Computed values

orthorhombic In$_{4}$GaB$_{2}$P$_{7}$ (Imm2) | DFT (PBEsol) | median optical excitation energy 3.886 eV
cubic KRbU$_{2}$O$_{6}$ (Fm$\bar{3}$m) | hybrid DFT (HSE06) (remark: doubtful: the result may have an error that comes from the set-up or the analysis) | median optical excitation energy 10.40 eV
monoclinic Pb$_{3}$Te$_{2}$Br$_{2}$ (C2/m), (001) in-plane biaxial strain of +1.5% | rVV10 | median optical excitation energy 2.796 eV
Rb2VSeCl5 (I4mm), on the lattice of Rb2NbSeCl5 | DFT (r2SCAN) | median optical excitation energy 3.975 eV
orthorhombic MgCd$_{2}$Zn$_{2}$O$_{5}$ (C222) | hybrid DFT (HSE06) | median optical excitation energy 8.752 eV
AuCl3 (P21/c), +3% shear strain between [001] and [010] | OFR2 | median optical excitation energy 4.153 eV
GeH4 (I-43m) | HSE06+BSE | median optical excitation energy 6.622 eV
delafossite AgAlO2 (R-3m), -0.75% uniaxial strain along [11-20] | HLE16 | median optical excitation energy 6.619 eV
orthorhombic gallium selenide (Pnnm) | DFT (PBEsol) | median optical excitation energy 3.478 eV
rhombohedral ordered Hf$_{0.75}$Ti$_{0.25}$Se$_{2}$ (R$\bar{3}$m) | r2SCAN+D3(BJ) | median optical excitation energy 2.712 eV
Bi2PbO5 (Cmc21), on the lattice of Bi2GeO5 | DFT (PBEsol) | median optical excitation energy 5.403 eV
double perovskite Sr2AlTaO6 (Fm-3m) | HLE17 | median optical excitation energy 9.388 eV
tetragonal cadmium diarsenide (I4$_{1}$22), +2% (110) biaxial strain, out-of-plane dimension fixed | DFT (PBEsol) | median optical excitation energy 2.675 eV | ΔE vs. the undeformed cell 6.365 meV/atom | average in-plane normal stress (+ tensile, − compressive) 2.135 GPa
rhombohedral Ag$_{2}$HfTeO$_{6}$ (R3) | DFT (r2SCAN) | median optical excitation energy 8.321 eV
orthorhombic strontium peroxide (Pnma), (001) in-plane biaxial strain of +1.6% | DFT (r2SCAN) | median optical excitation energy 10.10 eV | average in-plane normal stress (+ tensile, − compressive) 1.425 GPa
PbSiO3 (Pmmn), on the lattice of PbCO3 | HSE06+BSE | median optical excitation energy 6.818 eV
rhombohedral Sr$_{8}$SnPbO$_{12}$ (R$\bar{3}$), uniaxially strained by +2% along [11$\bar{2}$0] | DFT (PBEsol) | median optical excitation energy 7.851 eV | ΔE vs. the undeformed cell 1.784 meV/atom | stress along the uniaxial loading direction (positive for tension) 1.916 GPa
monoclinic C$_{4}$O$_{6}$ (P2$_{1}$/c) | mBEEF | median optical excitation energy 10.66 eV
rhombohedral KInC$_{2}$O$_{6}$ (R$\bar{3}$) | DFT (r2SCAN) | median optical excitation energy 11.88 eV
alpha-carbon monoxide, uniaxially strained by -1.2% along [001] | rev-vdW-DF2 | median optical excitation energy 10.05 eV | ΔE vs. the undeformed cell 0.034 meV/atom | stress along the uniaxial loading direction (positive for tension) -0.024 GPa
monoclinic InAl$_{2}$GaAs$_{2}$Bi$_{2}$ (Cm), lattice fixed to that of InAl$_{2}$GaAs$_{2}$Sb$_{2}$ | DFT (r2SCAN) | median optical excitation energy 3.518 eV
BiSeI (P21/m) | MVS | median optical excitation energy 4.669 eV
monoclinic ScCuS$_{2}$O$_{8}$ (C2/m) | DFT (PBEsol) | median optical excitation energy 9.639 eV
rhombohedral copper aluminum disulfide (R3m) | GAM | median optical excitation energy 6.102 eV